| Crystal | Symmetry | System | Functional | Remark | Result |
|---|---|---|---|---|---|
| splitting of the Si–N linkage of Si(OSiH₃)₃-NHSiH₃ (a molecular model of silicon oxynitride) by the H₂PO₄⁻ anion in aqueous media | - | 3 additional explicit H₂O, etchant at 1 mol L⁻¹, associative reaction path | r2SCAN-D4/SMD//B3LYP-D4 | this method missed its lab check; the change with temperature is unreliable; ωB97M-V's Si-N barriers are far below those from measured etch rates | decadic logarithm of the Eyring–Polanyi rate per bond in s⁻¹ at 80 °C with etchant at 1 mol dm⁻³ 2.9; decadic logarithm of the Eyring–Polanyi rate per bond in s⁻¹ at 160 °C with etchant at 1 mol dm⁻³ 2.6 |
| fluorinated rutile SnO₂(110) (9.3 F/nm²) | - | reaction Sn* + 4 F* + 3 SiBr4(g) → Sn vacancy + SnFBr3(g) + 3 SiFBr3(g) at a top Sn atom (originally bonded to 5 O and 1 F), in-plane supercell area: 1.29 nm2 | ωB97M-V//r2SCAN+rVV10 | r2SCAN+rVV10 missed its lab check on which materials etch; sensitive to the slab's thickness | overall reaction energy per atom removed 2.65 eV |
| reaction Ir(EtCp)(cod)* + O* → Ir(EtCp)* + cyclo[CH(O)CH2CH2CHCHCH2CH2CH]* on Ir(111) precovered with 5.0 O per nm² | - | 1.61 nm² cell, cod: 1,5-cyclooctadiene | harmonic transition-state theory on r2SCAN+rVV10//rev-vdW-DF2 | the same calculation in rev-vdW-DF2 missed its lab check on clean surfaces' barriers; DFT didn't follow the whole path; may be too fast, as any rise to the separated fragments isn't counted | log₁₀(k1/s⁻¹), forward step, per site with θ = 1 for each adsorbed reactant, T = 200 °C -10.4; log₁₀(k1/s⁻¹), forward step, per site with θ = 1 for each adsorbed reactant, T = 300 °C -6.1; log₁₀(k1/s⁻¹), forward step, per site with θ = 1 for each adsorbed reactant, T = 400 °C -3.1 |
| beta-gallium oxide | C2/m, monoclinic | Ga-site vanadium, 6-fold O-coordinated Ga site, mean distance 2.00 Å, total magnetic moment 1 μB for q = +1 and 2 μB for q = 0 | DD-r2SCAN | such values missed their lab check | emission FWHM at 0 K for electron capture in charge state +1 0.63 eV |
| cubic Y2O3 | Ia-3 | interstitial Ni, in the growth that favours it most, with chemical potentials relative to the elements of 0 eV for Ni | r2SCAN with HSE06 band edges | a lower state may be missing; not checked against measurements | formation energy for EF in the middle of the band gap 2.50 eV |
| H-passivated Ge(001)-(2×1) | - | reaction GaCl3(g) + H* → GaCl2* + HCl(g) (exchange with a surface group; the two bonds swap partners) at a surface Sn atom next to Ge, 2.56 nm² simulation cell | rev-vdW-DF2//r2SCAN+rVV10 | not checked against measurements | adsorption energy before reaction (negative if bound) -0.81 eV; net reaction energy including product desorption, from separated reactants to separated products -0.19 eV; energy change from separated reactants to products still adsorbed on the surface -0.45 eV; desorption energy of the gaseous product 0.26 eV |
| zinc-blende InP | F-43m | Se on P's site next to a vacancy of In, charge -1, spin 1/2, about Cs symmetry, nucleus: In with 4 P at 2.54 to 2.57 Å, 2.55 Å from the atom with the most spin, mean of 2 alike | hybrid DFT (HSE06) | the isotropic part lacks core polarization | isotropic hyperfine coupling constant a_iso for ¹¹⁵In -102 MHz; ¹¹⁵In dipolar hyperfine coupling T (A∥ = A_iso + 2T) -2.63 MHz |
| ZrSiO4 | I41/amd | Re on Si's site | hybrid DFT (HSE06) | spin-orbit coupling matters here, and is left out; less sure for a partly filled d or f shell; the host's gap may be too narrow | (3+/2+) CTL above the VBM 1.57 eV; (3+/2+) CTL below the CBM 4.89 eV; (2+/+) CTL above the VBM 2.48 eV; (2+/+) CTL below the CBM 3.98 eV; (+/0) CTL above the VBM 3.73 eV; (+/0) CTL below the CBM 2.73 eV |
| SiO₂(101) (α-cristobalite, 4.9 single silanols/nm²) | - | band of the O-H stretch of weakly hydrogen-bonded OH bonded to Si (the higher in wavenumber of 2 such; 2 modes per cell) at the reacting site before the step O-SiMe3* + AlCl3 → O-AlCl2* + SiMe3Cl (earlier: SiMe3(NMe2) binds at O-H and loses NMe2 as HNMe2), slab model with a cell area of 1.6 nm² | r2SCAN+rVV10 | such values missed their lab check in r2SCAN+rVV10 | lowest harmonic frequency in the band 3743 cm^-1; harmonic wavenumber of the highest mode in the band 3760 cm^-1 |
| iodine-doped CdTe (F-43m) with a dopant concentration of 4.5×10²⁰ atoms/cm³ (3.12% of the tellurium replaced) | - | regular array of uncharged dopant atoms, r2SCAN+rVV10-optimized cell of the undoped host, spin-orbit effects omitted | DFT (r2SCAN) | the same calculation in HSE06 missed its lab check; the sampled k-points may miss some valleys | optical gap widening in a charged cell of the undoped host with as many extra electrons and a uniform positive background 1.101 eV; conductivity effective mass of the undoped host with an equal electron concentration in jellium 0.360 m_e; Drude plasma frequency of the pristine host with the same electron concentration and a uniform compensating background 1.32 eV |
| hafnium diboride | P6/mmm, hexagonal | Hf-site vanadium | optB86b-vdW on r2SCAN geometries | not checked against measurements; may not be converged with the cell's size | solution energy of V relative to bulk V and bulk Hf 1.68 eV |
| H-covered Ge(110) surface, apart from the reacting sites | - | reaction Si(SiH3)4(g) → Si(SiH3)3* + SiH3* (dissociative adsorption) at two bonded surface atoms (bare Ge and bare Ge), 1.36 nm² simulation cell | r2SCAN+rVV10 | - | length of the shorter of the two newly formed Si–Ge bonds in the product 2.39 angstrom; d(Si–Ge) in the product (longer of the two new bonds) 2.45 angstrom |
| SiHCl₃ on GaN(0001) with 75% of top Ga sites capped by NH₂ and 25% by NH₃ | - | molecular adsorption, coverage 0.95 nm⁻² | r2SCAN+rVV10 | not checked against measurements; the slab has an unscreened polarization field | adsorption energy E_ads (negative = exothermic) -0.40 eV |
| the gas-phase protolysis Ti(CH3)Cl3 + CH3OH → Ti(CH3O)(CH3)Cl2 + HCl | - | - | PW6B95-D3(BJ)//ωB97X-D3(BJ) | the same calculation in ωB97M-V missed its lab check on transition metals' reaction enthalpies | enthalpy of reaction at 298 K -7.1 kJ mol⁻¹ |
| monoclinic hafnium oxide | P2₁/c, monoclinic | Zr(Hf)–Ti(Hf) complex, charge -1, spin 1/2, about C1 symmetry, nucleus: O with 2 Hf at 2.03 to 2.04 Å and 1 Ti at 2.06 Å, 2.06 Å from the atom with the most spin | PBEsol on HSE06 geometries | - | isotropic ¹⁷O hyperfine constant A_iso 2.43 MHz; anisotropic ¹⁷O hyperfine coupling constant b (A∥ = a + 2b) -0.99 MHz; nuclear quadrupole coupling constant of ¹⁷O 0.47 MHz; N↑ − N↓ in the atom's Voronoi cell -0.001 electrons |
| C dangling bond (backed by three C, a C on a Si site of the top layer) with added O near the interface of SiO2 on the polar faces of 4H-SiC (model 4) | - | 1.1 Å from the SiO₂/4H-SiC(0001) Si-face interface (interface 1), on the 4H-SiC side | hybrid DFT (HSE06) | one site in one model; the passivant also bonds to other atoms; the defect moves or rebonds away from this site | net spin moment, q = +1 0.00 μ_B; distance from the O atom to its nearest bonded neighbor, C, in the +1 charge state 1.309 angstrom; intrinsic atomic orbital charge, O atom, q = +1 -0.33 e |
| exchange reaction Hf(C₂H₅)₂F₂(g) + Zn(C₂H₅)₂(g) → Hf(C₂H₅)₃F(g) + Zn(C₂H₅)F(g) | - | - | collision-limit rate theory on ωB97M-V//ωB97X-D3(BJ) | not checked against measurements; no saddle was found, and the real rate may be far lower; one step's saddle wasn't found in DFT | log10 of an upper limit on the reaction probability per collision at 100 °C in the high-pressure limit -17.7; log10 of an upper limit on the reaction probability per collision at 200 °C in the high-pressure limit -14.1; log10 of an upper limit on the reaction probability per collision at 300 °C in the high-pressure limit -11.7; log10 of an upper limit on the reaction probability per collision at 400 °C in the high-pressure limit -10.0 |
| AlH(CH3) adsorbed on Al-terminated θ-CuAl2(001) precovered with 6.8 I per nm² | - | 1.46 nm² cell | rev-vdW-DF2 | this method missed its lab check on clean surfaces; the surface itself rearranges; it binds differently on the clean surface | ΔΔE_ads vs. clean surface (positive = weaker binding) -0.33 eV |
| elementary step SiHCl₃* → SiCl₃* + H* on CoSi(100) (Co/Si termination) precovered with 1.9 cyclopentadienyl (Cp) per nm² | - | periodic surface cell of 1.56 square nanometres | r2SCAN+rVV10//rev-vdW-DF2 | the same calculation in rev-vdW-DF2 missed its lab check on clean surfaces' barriers; the slab's lower magnetic state isn't used; it binds differently on the clean surface; the clean surface's cell may differ in width; the clean surface's value is doubtful | change in apparent activation energy relative to the clean surface, both measured from the gas phase 1.09 eV |
| In-Ga-Zn oxide (amorphous, 10:1:1 metal atomic ratio) | - | In atom (bonded to 6 O at 2.10 to 2.37 Å), defect-free, melt-quenched sample 6 | LAK on r2SCAN geometries | such values missed their lab check, which had only other elements; a learned potential made the glass | C_Q (e²qQ/h) of ¹¹⁵In -183 MHz |
| monoclinic zirconia | - | Ni(Zr), charge -1, spin 1/2, about C1 symmetry, nucleus: O with 1 Ni at 2.00 Å and 3 Zr at 2.18 to 2.30 Å, 2.0 Å from the atom with the most spin | DD-PBE0 on HSE06 geometries | - | isotropic ¹⁷O hyperfine constant A_iso -3.64 MHz; anisotropic ¹⁷O hyperfine coupling constant b (A∥ = a + 2b) 4.75 MHz; nuclear quadrupole coupling constant of ¹⁷O -3.99 MHz; N↑ − N↓ in the atom's Voronoi cell -0.032 electrons |
| NiCp(NO) adsorbed on Al-terminated Ni2Al3(10-11) | - | - | detailed balance with unit sticking on optB88-vdW//rev-vdW-DF2 | the same calculation in rev-vdW-DF2 missed its lab check on binding energies; some starts fell apart, so it may be short-lived | base-10 logarithm of the desorption rate constant in s⁻¹ at 200 °C -19.4; base-10 logarithm of the desorption rate constant in s⁻¹ at 300 °C -13.0; base-10 logarithm of the desorption rate constant in s⁻¹ at 400 °C -8.6 |
| Si(111) surface with each topmost Si atom bonded to one H atom | - | etch step (*Si)3Si(OCH3) + H2O(g) → (*Si)2Si(OCH3)(OH) + *SiH (H2O breaking the Si-Si back bond), lateral cell size: 1.15 nm² | rev-vdW-DF2//r2SCAN+rVV10 | r2SCAN+rVV10 missed its lab check on barriers | activation energy from the adsorbed state 1.85 eV; relative TS energy (separated reactants = 0) 1.58 eV; reverse barrier height 1.58 eV |
| w-Al₀.₆₇Sc₀.₃₃N(0001) capacitor (Pt(111) electrodes, shorted, V = 0) | - | 8 cation planes thick, ordered alloy with zigzag chains of the rarer cation, fcc Pt strained to fit the film, abrupt single-domain model, with 1 N removed and 1 O added for each outermost cation at its top interface, polarized away from the top interface, at the interface that the polarization points away from | r2SCAN+rVV10 | not checked against measurements | number of contacts per unit area between film Sc and electrode Pt atoms 10.9 per nm²; smallest interatomic separation between film-side Sc and electrode-side Pt 2.62 angstrom; mean contact distance d(Sc_film–Pt_electrode) 3.15 angstrom |
| sapphire (alumina) | - | Si(Al)–C(Al) complex, charge -1, spin 1/2, about C1 symmetry, nucleus: Al with 6 O at 1.81 to 2.07 Å, 2.82 Å from the atom with the most spin | PBEsol on HSE06 geometries | - | quadrupole coupling constant CQ(²⁷Al) 2.51 MHz; N↑ − N↓ in the atom's Voronoi cell 0.008 electrons |
| amorphous In-Zn oxide (In:Zn = 1:2) | - | In atom (bonded to 5 O; 3.51 Å from the defect) at an O vacancy (charge 0; the missing O was bonded to 1 In and 3 Zn; nearest metals Zn at 1.7 Å, Zn at 1.8 Å, In at 2.2 Å, Zn at 2.7 Å and In at 3.0 Å) | DFT (r2SCAN) | not checked against measurements; a learned potential made the glass; it may ionize in a larger cell; includes a lasting rearrangement of the glass; with the core hole its sign may differ | initial-state indium 1s core-electron binding energy minus its mean value in the film without defects 0.06 eV; initial-state In 1s core-level shift (CLS) from the same atom's binding energy in the pristine structure 0.12 eV |
| gaseous ScCl2Br | - | name: bromodichloroscandium | binary-encounter-Bethe (BEB) theory on G0W0 levels//ωB97X-D3(BJ) | not checked against measurements | σ_ion (total, electron impact, 12 eV) 0.196 Å²; σ_ion (total, electron impact, 15 eV) 2.57 Å²; σ_ion (total, electron impact, 20 eV) 6.32 Å²; σ_ion (total, electron impact, 30 eV) 10.8 Å²; σ_ion (total, electron impact, 50 eV) 14.0 Å²; σ_ion (total, electron impact, 70 eV) 14.4 Å² |
| six-coordinate site of α-AlF₃(01-12) | - | reaction Al* + 3 F* + 2 HNMe2(g) → Al vacancy + AlF(NMe2)2(g) + 2 HF(g) at a top Al atom (originally bonded to 6 F), in-plane supercell area: 1.92 nm2 | RPBE//r2SCAN+rVV10 | r2SCAN+rVV10 missed its lab check on which materials etch | overall reaction energy per atom removed 5.42 eV |
| Co substituting for Si at the coincidence interface of tetragonal WSi2(110) with Si-terminated 3C-SiC(111) | - | substituting on the most compressed Si site, one solute atom per 0.71 nm², matched at 4:9 surface cells, rotated by 0.2°, SiC strained by -1.7% and -2.5% | DFT (r2SCAN) | not checked against measurements; an idealized interface, with no sites tried inside the SiC; may not be fully relaxed | segregation energy from substitutional solution in the WSi₂ bulk (negative when the solute is bound) 0.64 eV |
| In₀.₅Ga₀.₅As (110) surface, bare before adsorption, with 4.1 × 10¹⁴ Cl atoms/cm² adsorbed | - | in-plane supercell area: 1.46 nm2 | r2SCAN+rVV10 | a rebuilt layer, which a real surface needn't reach; the alloy is an ordered stand-in | mean net Bader charge of added Cl with 1 Ga and 1 In neighbors -0.61 e; mean chlorine–indium bond length for newly added chlorine bonded to 1 gallium and 1 indium 2.559 angstrom; mean chlorine–gallium bond length for newly added chlorine bonded to 1 gallium and 1 indium 2.351 angstrom |
| Ru(0001), with a quarter layer of O in hcp hollows (2×2) | - | C atom (bonded to 3 H and N) of intact adsorbed HNEtMe, coverage 0.99 per nm² | RPBE ΔSCF on r2SCAN+rVV10 geometries | its lab check passed, but had no case like this | C 1s core-level binding energy relative to EF (calibrated against one experimental peak) 285.45 eV |
| AlN, layered hexagonal, buckling suppressed by constraint, cation-site dopants Ca (16.7%) and Zr (16.7%) | - | film constrained in plane to the (0001) net of the wurtzite phase, equibiaxial strain -1%, alloy modeled by one Al₃₂Ca₈Zr₈N₄₈ SQS | r2SCAN+rVV10 | not checked against measurements | relative energy (wurtzite film = 0) 364.4 meV per formula unit |